## sodium disulfide (NaS) (#64), +2.25% shear deformation between [100] and [010]
GLLB-SC results
electron effective mass: 0.83 m_e

## ZnAc2O4 (I4/mmm), -1% biaxial strain in the (001) plane
PBEsol results
electron effective mass: 0.48 m_e

## MgCd2Te3 (#5)
TASK results
electron effective mass: 0.14 m_e

## chlorine (Cl) (#64)
LDA results
electron effective mass: 1.92 m_e